First-principles data

At the Stillinger-Weber (force field) level, monoclinic Cd3TeS2 (space group #5) (remark: doubtful) shows a lowest optical phonon at the zone centre (negative if imaginary) of 34.42 cm⁻¹.
According to vdW-DF3-opt1, NiAs-type NbS (space group #194) ((10-10)-plane biaxial strain: -1.5%) has a lowest optical phonon at the zone centre (negative if imaginary) of 153.2 cm⁻¹.
At the r2SCAN level, tetragonal BeCaSi2N4 (space group #82) shows a lowest optical phonon at the zone centre (negative if imaginary) of 166.1 cm⁻¹, a mean electronic relative permittivity of 4.737, a long-wavelength refractive index (mean over directions) of 2.176 and a birefringence (extraordinary less ordinary index) of -0.016.
At the r2SCAN level, cubic BeO (space group #216) ((001)-plane biaxial strain: -1.5%) shows a lowest optical phonon at the zone centre (negative if imaginary) of 719.9 cm⁻¹, a mean lattice thermal conductivity at 300 K of 464.9 W/(m K), a lattice thermal conductivity across the c axis at 300 K of 468.1 W/(m K), a lattice thermal conductivity along the c axis at 300 K of 458.6 W/(m K) and a mean lattice thermal conductivity at 300 K with a single isotope of each element of 478.4 W/(m K). Experimentally, unstrained BeO (P63mc) has a thermal conductivity of 260 W/(m K) (ceramic, 293 K). Experimentally, unstrained BeO (bromellite, P63mc) has a thermal conductivity of 370 W/(m K) (in the basal plane).
At the PBEsol level, tetragonal Li4Cs2Br5Cl (space group #121) (under 1 GPa) shows a lowest optical phonon at the zone centre (negative if imaginary) of 52.45 cm⁻¹.
At the MACE-MPA-0 (machine-learned potential) level, rhombohedral Ga5In3P2As6 (space group #160) (under 2 GPa) shows a lowest optical phonon at the zone centre (negative if imaginary) of 24.57 cm⁻¹.
At the PBEsol level, tetragonal CsF2 (space group #139) (sheared by +1.8% between the [110] and [001] axes) shows a lowest optical phonon at the zone centre (negative if imaginary) of 109.2 cm⁻¹.
According to r2SCAN, tetragonal SnCdNa2S4 (space group #82) has a lowest optical phonon at the zone centre (negative if imaginary) of 73.09 cm⁻¹, a mean electronic relative permittivity of 4.150, a long-wavelength refractive index (mean over directions) of 2.037 and a birefringence (extraordinary less ordinary index) of 0.033.
According to SevenNet-l3i5 (machine-learned potential), hexagonal Al2CoSi (space group #194) has a lowest optical phonon at the zone centre (negative if imaginary) of 109.4 cm⁻¹.
At the PET-MAD-S 1.6 (machine-learned potential) level, tetragonal PbAg2SrS4 (space group #121) ([100] axis strained uniaxially by +1.5%) shows a lowest optical phonon at the zone centre (negative if imaginary) of 53.10 cm⁻¹.
According to r2SCAN, orthorhombic PdPt5 (space group #65) has a lowest optical phonon at the zone centre (negative if imaginary) of 100.5 cm⁻¹.
According to PBEsol, orthorhombic Al6As5Sb (space group #21) has a lowest optical phonon at the zone centre (negative if imaginary) of 74.79 cm⁻¹.
According to PBEsol, orthorhombic Sn2AgTe3 (space group #71) (+3% uniaxial deformation along [010], cell otherwise fixed) has a lowest optical phonon at the zone centre (negative if imaginary) of -26.70 cm⁻¹.
At the MACE-MPA-0 (machine-learned potential) level, L12 Ni3Mn (space group #221) ((001)-plane biaxial strain: +0.8%) shows a lowest optical phonon at the zone centre (negative if imaginary) of 186.5 cm⁻¹.
At the r2SCAN level, orthorhombic VNbO5 (space group #62) shows a lowest optical phonon at the zone centre (negative if imaginary) of -39.82 cm⁻¹.
At the SevenNet-l3i5 (machine-learned potential) level, trigonal SnGe5 (space group #156) shows a lowest optical phonon at the zone centre (negative if imaginary) of 45.01 cm⁻¹.
According to HSE06, tetragonal AlZn2AgTe4 (space group #121) (under 1.5 GPa) has a lowest optical phonon at the zone centre (negative if imaginary) of 42.10 cm⁻¹.
At the PBEsol level, WIrO4 (space group Cmmm) shows a lowest optical phonon at the zone centre (negative if imaginary) of 111.1 cm⁻¹.
According to r2SCAN, orthorhombic Rb3CsTeHI (space group #44) (sheared by +4.5% between the [100] and [010] axes) has a lowest optical phonon at the zone centre (negative if imaginary) of 26.73 cm⁻¹, a mean electronic relative permittivity of 3.188 and a long-wavelength refractive index (mean over directions) of 1.786.
At the PBEsol level, rhombohedral Bi6Ag3PtNi2 (space group #148) ((0001)-plane biaxial strain: +1%) shows a lowest optical phonon at the zone centre (negative if imaginary) of 53.83 cm⁻¹.
According to PET-OMAD-S (machine-learned potential), tetragonal Al2CaSe4 (space group #97) has a lowest optical phonon at the zone centre (negative if imaginary) of 63.73 cm⁻¹.
According to PBEsol, PtNi5 (space group P4/mmm) (on the lattice of CoNi5) has a lowest optical phonon at the zone centre (negative if imaginary) of 93.87 cm⁻¹.
At the PBEsol level, tetragonal InCuZnMgS4 (space group #82) (sheared by +6.75% between the [001] and [110] axes) shows a lowest optical phonon at the zone centre (negative if imaginary) of 82.63 cm⁻¹.
According to r2SCAN, monoclinic Zn2Hg2Se3Te (space group #5) has a lowest optical phonon at the zone centre (negative if imaginary) of 26.03 cm⁻¹.
According to r2SCAN, AlB2-type ZrB2 (space group #191) (sheared by +2.25% between the [11-20] and [1-100] axes) has a lowest optical phonon at the zone centre (negative if imaginary) of 444.8 cm⁻¹.
At the r2SCAN level, InGa5P3Sb3 (space group P3m1) (-2% biaxial strain in the (11-20) plane) shows a lowest optical phonon at the zone centre (negative if imaginary) of 25.69 cm⁻¹.
At the HSE06 level, Ti2TaNi (space group P4/mmm) (on the lattice of Ti2MoNi) shows a lowest optical phonon at the zone centre (negative if imaginary) of 141.9 cm⁻¹.
At the HSE06 level, cinnabar-type CdTe shows a lowest optical phonon at the zone centre (negative if imaginary) of 22.71 cm⁻¹.
According to PBEsol, rhombohedral Ga4MgP4S (space group #160) (in the CdGa4P4S lattice) has a lowest optical phonon at the zone centre (negative if imaginary) of 46.03 cm⁻¹.
According to PBEsol, orthorhombic TiLaC (space group #59) has a lowest optical phonon at the zone centre (negative if imaginary) of 81.45 cm⁻¹, an electron-phonon coupling constant λ of 0.631 and an electrons' mean free path at 300 K of 2.485 nm.
According to PBEsol, rhombohedral Al3RuNb2 (space group #166) has a lowest optical phonon at the zone centre (negative if imaginary) of 81.31 cm⁻¹, a resistivity from phonons at 300 K (in the basal plane) of 48.85 μΩ cm, a resistivity from phonons at 300 K (along c) of 48.32 μΩ cm, an electron-phonon coupling constant λ of 0.711 and an electrons' mean free path at 300 K of 2.805 nm.
According to HSE06+D3(BJ), rhombohedral VS2 (space group #166) has a lowest optical phonon at the zone centre (negative if imaginary) of 210.5 cm⁻¹.